DFT results

When monoclinic (P21/c) ZrO2 with Sc on 6.25% of the cation sites and Cl on 3.12% of the anion sites (stress-free, one quasi-random Zr30Sc2O62Cl2 cell) is calculated with r2SCAN+rVV10 (remark: not checked against measurements), the shortest pseudocubic lattice parameter is 5.139 Å, the intermediate pseudocubic lattice parameter is 5.254 Å and the longest pseudocubic lattice parameter is 5.274 Å. We ran DFT (PBEsol) on polar orthorhombic (Pca21) ZrO2 with La on 6.25% of the cation sites and Ta on 6.25% of the cation sites (clamped to the polar phase's (001) plane at 0% biaxial strain, in its own lowest orientation, one quasi-random Zr28La2Ta2O64 cell) (remark: not checked against measurements) and found that its shortest pseudocubic lattice parameter is 5.086 Å, its intermediate pseudocubic lattice parameter is 5.104 Å and its longest pseudocubic lattice parameter is 5.276 Å. When antipolar o-Hf0.5Zr0.5O2 (Pbca) with 6.25% of cation sites occupied by Ca and 12.5% by Ta (zero external stress, random alloy modelled by one Hf13Zr13Ta4Ca2O64 SQS) is calculated with DFT (r2SCAN) (remark: not checked against measurements), the shortest pseudocubic lattice parameter is 5.023 Å, the intermediate pseudocubic lattice parameter is 5.083 Å and the longest pseudocubic lattice parameter is 5.248 Å. When the tetragonal polymorph of HfO2 (P42/nmc) with 9.38% of its cation sites taken by Al and 9.38% by V (zero external stress, random alloy modelled by one Hf26Al3V3O64 SQS) is calculated with DFT-LDA (remark: not checked against measurements; the tetragonal cell is distorted, and is tetragonal only on average), the shortest pseudocubic lattice parameter is 4.961 Å, the intermediate pseudocubic lattice parameter is 4.974 Å and the longest pseudocubic lattice parameter is 5.165 Å. When antipolar o-ZrO2 (Pbca) with 3.12% of cation sites occupied by Sr and 3.12% by Mo (zero external stress, random alloy modelled by one Zr30SrMoO64 SQS) is calculated with DFT (PBEsol) (remark: not checked against measurements), the shortest pseudocubic lattice parameter is 5.033 Å, the intermediate pseudocubic lattice parameter is 5.085 Å and the longest pseudocubic lattice parameter is 5.254 Å. We ran r2SCAN+rVV10 on orthorhombic HfO2 (Pbcn, nonpolar) with cation substitution levels of 12.5% Y and 6.25% Ti and a compensating O-site vacancy fraction of 3.12% (zero external stress, random alloy modelled by one Hf26Y4Ti2O62 SQS) (remark: not checked against measurements) and found that its shortest pseudocubic lattice parameter is 5.003 Å, its intermediate pseudocubic lattice parameter is 5.211 Å and its longest pseudocubic lattice parameter is 5.651 Å. When monoclinic P21/c Hf0.5Zr0.5O2 with 6.25% cation-site Ba doping and 3.12% of O sites vacant for charge compensation (0% biaxial strain relative to the polar phase's (001) plane, lowest-energy orientation for this phase, one Hf15Zr15Ba2O62 SQS cell) is calculated with DFT (PBEsol) (remark: not checked against measurements), the shortest pseudocubic lattice parameter is 5.033 Å, the intermediate pseudocubic lattice parameter is 5.286 Å and the longest pseudocubic lattice parameter is 5.291 Å. We ran r2SCAN+rVV10 on monoclinic (P21/c) Hf0.5Zr0.5O2 with N on 3.12% of the anion sites and compensating vacancies on 1.56% of the O sites (clamped to the polar phase's (111) plane at +2% biaxial strain, in its own lowest orientation, one quasi-random Hf16Zr16O61N2 cell) (remark: not checked against measurements) and found that its shortest pseudocubic lattice parameter is 4.964 Å, its intermediate pseudocubic lattice parameter is 5.124 Å and its longest pseudocubic lattice parameter is 5.322 Å. When ZrO2:Ce (Pca2₁, Ce on 12.5% of cation sites) (-2% biaxial strain relative to the polar phase's (001) plane, lowest-energy orientation for this phase, one Zr28Ce4O64 SQS cell) is calculated with r2SCAN+rVV10 (remark: not checked against measurements), the shortest pseudocubic lattice parameter is 5.010 Å, the intermediate pseudocubic lattice parameter is 5.200 Å and the longest pseudocubic lattice parameter is 5.331 Å. We ran DFT-LDA on ZrO2:Sr,Ta (6.25 and 12.5 cat%, respectively) in the monoclinic P21/c phase (zero external stress, random alloy modelled by one Zr26Ta4Sr2O64 SQS) (remark: not checked against measurements) and found that its shortest pseudocubic lattice parameter is 5.100 Å, its intermediate pseudocubic lattice parameter is 5.190 Å and its longest pseudocubic lattice parameter is 5.233 Å. We ran DFT (r2SCAN) on antipolar orthorhombic (Pbca) Hf0.5Zr0.5O2 (clamped to the polar phase's (011) plane at -2% biaxial strain, in its own lowest orientation, one quasi-random Hf16Zr16O64 cell) (remark: not checked against measurements) and found that its shortest pseudocubic lattice parameter is 5.029 Å, its intermediate pseudocubic lattice parameter is 5.070 Å and its longest pseudocubic lattice parameter is 5.161 Å. We ran DFT (r2SCAN) on Mg-substituted polar orthorhombic Hf0.5Zr0.5O2 with Mg on 6.25% of cation sites and 3.12% of the O sites vacant to compensate it (+2% biaxial strain relative to the polar phase's (001) plane, lowest-energy orientation for this phase, one Hf15Zr15Mg2O62 SQS cell) (remark: not checked against measurements) and found that its shortest pseudocubic lattice parameter is 5.002 Å, its intermediate pseudocubic lattice parameter is 5.157 Å and its longest pseudocubic lattice parameter is 5.341 Å. We ran hybrid DFT (HSE06) on ZrO2:Mg,Nb (6.25 and 12.5 cat%, respectively) in the monoclinic P21/c phase (zero external stress, random alloy modelled by one Zr26Nb4Mg2O64 SQS) (remark: not checked against measurements) and found that its shortest pseudocubic lattice parameter is 5.115 Å, its intermediate pseudocubic lattice parameter is 5.170 Å and its longest pseudocubic lattice parameter is 5.299 Å. When the antipolar Pbca polymorph of HfO2 co-substituted with gadolinium (12.5% of metal sites) and silicon (6.25% of metal sites) and compensated by oxygen vacancies (3.12% of oxygen sites) (zero external stress, random alloy modelled by one Hf26Gd4Si2O62 SQS) is calculated with DFT (PBEsol) (remark: not checked against measurements), the shortest pseudocubic lattice parameter is 5.035 Å, the intermediate pseudocubic lattice parameter is 5.063 Å and the longest pseudocubic lattice parameter is 5.269 Å. We ran r2SCAN+rVV10 on Hf0.5Zr0.5O2:Y,P (6.25 and 6.25 cat%, respectively) in the monoclinic P21/c phase (zero external stress, random alloy modelled by one Hf14Zr14Y2P2O64 SQS) (remark: not checked against measurements) and found that its shortest pseudocubic lattice parameter is 5.166 Å, its intermediate pseudocubic lattice parameter is 5.171 Å and its longest pseudocubic lattice parameter is 5.364 Å. We ran DFT (PBEsol) on Pr-doped orthorhombic Pbcn HfO2 with 6.25% of cation sites doped and charge-compensating O vacancies on 1.56% of O sites (zero external stress, random alloy modelled by one Hf30Pr2O63 SQS) (remark: not checked against measurements) and found that its shortest pseudocubic lattice parameter is 4.969 Å, its intermediate pseudocubic lattice parameter is 5.207 Å and its longest pseudocubic lattice parameter is 5.657 Å. We ran r2SCAN+rVV10 on polar orthorhombic (Pca21) HfO2 with La on 12.5% of the cation sites and compensating vacancies on 3.12% of the O sites (clamped to the polar phase's (111) plane at +2% biaxial strain, in its own lowest orientation, one quasi-random Hf28La4O62 cell) (remark: not checked against measurements; the best-oriented polar phase is strongly distorted) and found that its shortest pseudocubic lattice parameter is 5.174 Å, its intermediate pseudocubic lattice parameter is 5.176 Å and its longest pseudocubic lattice parameter is 5.271 Å. We ran r2SCAN+rVV10 on centrosymmetric orthorhombic (Pbcn) HfO2 with Ti dopants on 12.5% of the metal sites (-2% biaxial strain relative to the polar phase's (001) plane, lowest-energy orientation for this phase, one Hf28Ti4O64 SQS cell) (remark: not checked against measurements) and found that its shortest pseudocubic lattice parameter is 4.878 Å, its intermediate pseudocubic lattice parameter is 5.108 Å and its longest pseudocubic lattice parameter is 5.684 Å. We ran DFT (r2SCAN) on vacancy-compensated Be-doped ZrO2 in the antipolar Pbca structure, 3.12% Be on cation sites, 1.56% V_O on O sites (0% biaxial strain relative to the polar phase's (111) plane, lowest-energy orientation for this phase, one Zr31BeO63 SQS cell) (remark: not checked against measurements) and found that its shortest pseudocubic lattice parameter is 5.060 Å, its intermediate pseudocubic lattice parameter is 5.108 Å and its longest pseudocubic lattice parameter is 5.284 Å. When monoclinic (P21/c) Hf0.5Zr0.5O2 with Tb on 18.8% of the cation sites and compensating vacancies on 4.69% of the O sites (stress-free, one quasi-random Hf13Zr13Tb6O61 cell) is calculated with DFT-LDA (remark: not checked against measurements), the shortest pseudocubic lattice parameter is 5.147 Å, the intermediate pseudocubic lattice parameter is 5.179 Å and the longest pseudocubic lattice parameter is 5.277 Å. When the P21/c monoclinic phase of ZrO2 with Sn dopants occupying 6.25% of cation sites (0% biaxial strain relative to the polar phase's (001) plane, lowest-energy orientation for this phase, one Zr30Sn2O64 SQS cell) is calculated with DFT (r2SCAN) (remark: not checked against measurements), the shortest pseudocubic lattice parameter is 5.068 Å, the intermediate pseudocubic lattice parameter is 5.297 Å and the longest pseudocubic lattice parameter is 5.302 Å. When Be-doped orthorhombic Pbcn HfO2 with 3.12% of cation sites doped and charge-compensating O vacancies on 1.56% of O sites (+2% biaxial strain relative to the polar phase's (111) plane, lowest-energy orientation for this phase, one Hf31BeO63 SQS cell) is calculated with DFT (r2SCAN) (remark: not checked against measurements), the shortest pseudocubic lattice parameter is 5.008 Å, the intermediate pseudocubic lattice parameter is 5.186 Å and the longest pseudocubic lattice parameter is 5.554 Å. When antipolar orthorhombic (Pbca) HfO2 with La on 3.12% of the cation sites and V on 3.12% of the cation sites (stress-free, one quasi-random Hf30LaVO64 cell) is calculated with DFT (PBEsol) (remark: not checked against measurements), the shortest pseudocubic lattice parameter is 5.002 Å, the intermediate pseudocubic lattice parameter is 5.058 Å and the longest pseudocubic lattice parameter is 5.223 Å. We ran DFT-LDA on ZrO2:Ga,V (3.12 and 3.12 cat%, respectively) in the monoclinic P21/c phase (zero external stress, random alloy modelled by one Zr30GaVO64 SQS) (remark: not checked against measurements) and found that its shortest pseudocubic lattice parameter is 5.069 Å, its intermediate pseudocubic lattice parameter is 5.151 Å and its longest pseudocubic lattice parameter is 5.240 Å.